First-principles data

PBEsol (partly with r2SCAN force constants) + T-matrix and Boltzmann transport predicts that Fe on In's site in ZnInGaO4 (R3m) (ordered model, charge +1, 4 unpaired electrons, no free-carrier scattering, 1e20 defects/cm³) (remark: the same calculation in r2SCAN missed its lab check on dopants that give free carriers; leaves out scattering by the defect's spin or reorientation; the change in the bonds probably reaches beyond the atoms calculated; the real, disordered material conducts heat much less well) has a mean rate of pure mass-difference scattering of phonons by defects at 0.5 THz of 0.0045 ns⁻¹, a mean rate of pure mass-difference scattering of phonons by defects at 1 THz of 0.069 ns⁻¹, a mean rate of pure mass-difference scattering of phonons by defects at 1.5 THz of 0.35 ns⁻¹, a mean rate of pure mass-difference scattering of phonons by defects at 2 THz of 0.82 ns⁻¹, a mean rate of pure mass-difference scattering of phonons by defects at 3 THz of 10 ns⁻¹ and a mean rate of pure mass-difference scattering of phonons by defects at 4 THz of 17 ns⁻¹.
PBEsol (partly with r2SCAN force constants) + T-matrix and Boltzmann transport gives titanium at the carbon position in 4H-SiC (4H, hexagonal C site, q=+1, 1 unpaired e⁻, Ti in a vacancy–interstitial-like position, 1·10²⁰ defects per cm³, free-carrier scattering neglected) (remark: the same calculation in r2SCAN missed its lab check on dopants that give free carriers; leaves out scattering by the defect's spin or reorientation; from a small supercell, whose images affect the defect strongly) a mean rate of pure mass-difference scattering of phonons by defects at 2 THz of 0.15 ns⁻¹, a mean rate of pure mass-difference scattering of phonons by defects at 3 THz of 0.85 ns⁻¹, a mean rate of pure mass-difference scattering of phonons by defects at 4 THz of 3.4 ns⁻¹, a mean rate of pure mass-difference scattering of phonons by defects at 6 THz of 40 ns⁻¹, a mean rate of pure mass-difference scattering of phonons by defects at 8 THz of 86 ns⁻¹ and a mean rate of pure mass-difference scattering of phonons by defects at 12 THz of 40 ns⁻¹.